DFT results

According to rev-vdW-DF2, Th2SeS3 (P21/m) (species: S Th2S3, start: crystal) has a weight loss as sulfur in the first decomposition step of 1.5 % and a mass loss as Th2S3 in the first decomposition step of 26.3 %.
According to r2SCAN+rVV10, RbCuZrS3 (Cmmm) has a weight loss as sulfur in the first decomposition step of 7.1 %.
At the DFT-r2SCAN level, KCuHfS3 (Cmcm) shows a weight loss as sulfur in the first decomposition step of 5.7 %.
At the DFT-r2SCAN level, ordered In0.75Ga0.25S (R3m) shows a weight loss as sulfur in the first decomposition step of 17.7 %.
At the r2SCAN+rVV10 level, BaLu2S4 (Amm2) shows a weight loss as sulfur in the first decomposition step of 5.2 %.
At the r2SCAN+rVV10 level, BaSnS2 (C2/c) shows a weight loss as sulfur in the first decomposition step of 10.0 %.
According to r2SCAN+rVV10, LuAcS3 (Pnma) has a weight loss as sulfur in the first decomposition step of 5.1 %.
At the DFT-r2SCAN level, perovskite CaZrS3 shows a weight loss as sulfur in the first decomposition step of 3.5 %.
At the DFT-r2SCAN level, NaInAl2S4 (P4/mcc) shows a weight loss as sulfur in the first decomposition step of 5.0 %.